First-principles data

Q: What does optB88-vdW//rev-vdW-DF2 give for c-[CH₂CH₂CHCHCH] adsorbed on CoSi₂(111) with Si termination (remark: the same calculation in rev-vdW-DF2 missed its lab check)?
A: The reaction energy of formation from gaseous CH₄ and gaseous H₂ is 4.54 eV.